r2SCAN with HSE06 band edges predicts that a Rh-on-Y antisite defect (Rh_Y) in La2YRhO6 [P21/c, #14] (remark: further charges may be stable) has a zero-phonon line for hole capture in charge state -1 of 2.10 eV, a reorganisation energy λ for hole capture by a centre of charge -1 of 0.67 eV, an average phonon energy ⟨ħω⟩ for hole trapping at a defect of charge -1 of 40 meV, a lower bound to the Huang-Rhys S factor for hole capture at a centre in charge state -1 of 16.7, a classical nonradiative hole-trapping barrier (defect charge -1 before capture) of 0.76 eV and a vertical emission energy for radiative hole capture by the -1 state of 1.43 eV.
r2SCAN meta-GGA gives the (100) surface of LaMgGe [P4/nmm, #129] (terminated by half a plane of LaMgGe over LaMgGe) a surface formation energy of 1.15 J m⁻².